[MACE-MPA-0+D3(BJ) (machine-learned potential)] NaAgAl₂Se₄ (sodium silver aluminum selenide) (No. 82) (remark: doubtful: the cell and its end members may not have kept one structure): energy of mixing from AgAlSe2 and NaAlSe2 in the I-42d structure = 10.03 meV/atom